| Compound | System | Theory | Remark | Estimated final outward KE of escaped HfBr3O following a recoil of 31.95 eV [eV] | Estimated final outward KE of escaped HfBr3O following a recoil of 33.71 eV [eV] |
|---|---|---|---|---|---|
| initially bare monoclinic HfO2(-111), then modified (O replaced by 2 Br: 3.1 per nm²) | recoil ejection of HfBr2 from the surface, kick along the outward normal to the group HfBr2 as a whole with ligands that it shared with its neighbours, which has 4 Hf-O and 3 Br-Hf bonds to the surface and whose Hf lies 2.50 Å below the highest atom, 1.31 nm² cell at 0 K | r²SCAN molecular dynamics | not checked against measurements | 3.03 | 3.87 |